Computed values

HSE06 hybrid DFT predicts that a (10-10) film of LaRhGa (about 12 Å thick (on the ordered crystal's own axes), with Y for the outermost La) has a density of states within about 0.2 eV of the Fermi level of 0.566 states/eV per atom.
DFT (PBEsol) predicts that a neutral Ca vacancy (next to 4 Ca and 12 Pt) in Ca3LaPt8 (space group P3m1) (36-atom cell) has a density of states within about 0.4 eV of the Fermi level of 0.584 states/eV per atom.
MACE-MPA-0 (machine-learned potential) gives InAu2SnBi (space group C2/m, monoclinic) a lowest optical phonon at the zone centre (negative if imaginary) of 24.92 cm⁻¹.
DFT (PBEsol) gives Co2Pt2Cu3 (space group C2/m, monoclinic) an energy of formation of 0.02 eV/atom.
HSE06 hybrid DFT gives palladium incorporated on the nickel sublattice in Co2NiB (space group C2, monoclinic) (1 in 8) (remark: doubtful: it includes the strain energy of another functional's geometry) a substitution energy of 0.25 eV.
rev-vdW-DF2 predicts that Rh2Sn3Pb (space group Fmm2, orthorhombic) has a density of states within about 0.4 eV of the Fermi level of 0.452 states/eV per atom.
HSE06 hybrid DFT gives orthorhombic gadolinium scandate an energy of formation of -3.66 eV/atom.
SevenNet-0 (machine-learned potential) predicts that Ca2IrO4 (space group Cmmm, orthorhombic) has a shear modulus (Hill average) of 40.62 GPa, a Young's modulus (Hill average) of 106.3 GPa, a Poisson's ratio (Hill average) of 0.309, a longitudinal speed of sound in a polycrystal of 5.191 km/s, a transverse speed of sound in a polycrystal of 2.731 km/s and an elastic Debye temperature of 371.6 K.
r²SCAN+D3(BJ) predicts that a two-dimensional crystal of silicon monotelluride (space group Cmc2_1, orthorhombic) (3 layers) has a cleavage energy of 0.32 J/m2.
HSE06+D3(BJ) gives a two-dimensional crystal of InGeTe3 (space group P-31m, trigonal) (2 layers) (remark: doubtful) a hole mass (harmonic mean over directions) of 0.256 m_e.
DFT (PBEsol) gives Pt2In3Ga (space group Pn-3m, cubic) an energy of mixing from PtIn2 and PtGa2 in the Fm-3m structure of 38.49 meV/atom.
r2SCAN meta-GGA gives In4Bi3SbO8 (space group R-3m) an energy of formation of -1.34 eV/atom.
HSE06 hybrid DFT predicts that a neutral indium vacancy (site 1 of 4) in ZnIn5Te8 (space group C2, monoclinic) (28-atom cell, from the pure elements) (remark: doubtful: it includes the strain energy of another functional's geometry) has a defect formation energy of 0.57 eV.
HSE06 hybrid DFT predicts that titanium incorporated on the indium sublattice (site 1 of 2) in bixbyite indium oxide (space group Ia-3, cubic) (1 in 16) has a theoretical widest gap near the Fermi level of 2.620 eV and a theoretical gap between filled and empty levels of 0.000 eV. Measurements on undoped In2O3 (Ia-3) find a band gap of 2.61 eV (indirect).
SCAN predicts that a neutral tin vacancy (next to 2 Si and 2 Sn) in Sn4GeSi3 (space group P1, triclinic) (32-atom cell) has a density of states within about 0.4 eV of the Fermi level of 0.184 states/eV per atom.
HSE06 hybrid DFT predicts that a neutral carbon vacancy in Mn4AuC2As (space group P-6m2, hexagonal) (32-atom cell, from the pure elements) (remark: doubtful: it includes the strain energy of another functional's geometry) has a defect formation energy of -0.64 eV.
DFT (PBEsol) gives the (110) surface of TaNbW2 (space group P4/mmm) (11.3 Å film) a density of states within about 0.2 eV of the Fermi level of 0.779 states/eV per atom.
r2SCAN meta-GGA predicts that the RbUAuSe3(110) surface (space group Cmcm, orthorhombic) (7.9 Å film) has an ionization energy of 4.67 eV.
r2SCAN meta-GGA gives a neutral Zn-on-Mg antisite (site 3 of 3) in Mg3CdZn2S6 (space group Cm) (36-atom cell) a mean outward shift of the defect site's first shell of neighbours of -0.082 Å and a largest shift of a host atom of 0.085 Å.
DFT (PBEsol) predicts that Na4PtO4 (space group I4/m) has an energy of formation of -1.18 eV/atom.
DFT (PBEsol) gives the VCr3(001) surface (space group Cmcm, orthorhombic) (8.1 Å film) a work function of 4.87 eV.
r2SCAN meta-GGA gives a neutral scandium antisite on the platinum site (site 2 of 2) in Sc5Pt4Ga (space group P4/mmm, tetragonal) (40-atom cell, from the pure elements) a defect formation energy of 2.58 eV.
r2SCAN meta-GGA predicts that CdAs4 (space group P2_1/c, monoclinic) has a mean distance from Cd to its 6 nearest neighbours of 2.875 Å.
HSE06 hybrid DFT gives the Sc4IrCu2In(11-20) surface (space group R-3m, rhombohedral) (9.3 Å film) a work function of 3.59 eV.
r²SCAN+D3(BJ) predicts that a neutral Sb-on-Br antisite in Sr3SbBr3 (space group Pm-3m) (28-atom cell, from the pure elements) (remark: doubtful: it includes the strain energy of another functional's geometry) has a defect formation energy of 4.56 eV.
r²SCAN+SOC predicts that a two-dimensional crystal of ZrSnS4 (space group Cm, monoclinic) (4 layers) has an ionization energy of 6.86 eV.
PBEsol+DMFT predicts that silver incorporated on the magnesium sublattice in half-Heusler MgNiSb (1 in 8) has a largest lasting moment of a d shell in the paramagnet of 0.069 μB and a largest instantaneous moment of a d shell of 0.919 μB.
HSE12s gives Ni4Cu3Al (space group I4/mmm, tetragonal) a density of states within about 0.2 eV of the Fermi level of 0.378 states/eV per atom.
HSE12s gives Ta2V3W (space group R-3m) a volume of 15.3 Å³/atom.
DFT (PBEsol) gives the Pd2SeS3(100) surface (space group P2_1, monoclinic) (11.5 Å film) a surface energy of 0.63 J/m2.
HSE06 hybrid DFT gives a neutral Zn-on-S antisite (site 4 of 4) in Mg2Zn3S4Se (space group Imm2) (30-atom cell, from the pure elements) (remark: doubtful: it includes the strain energy of another functional's geometry) a defect formation energy of 5.45 eV.
DFT (PBEsol) gives a neutral copper vacancy in CrPt6Cu (space group Fm-3m, cubic) (32-atom cell) a density of states within about 0.4 eV of the Fermi level of 1.081 states/eV per atom, a spin polarisation near the Fermi level of 20.88 % and a largest spin moment on one atom of 2.339 μB.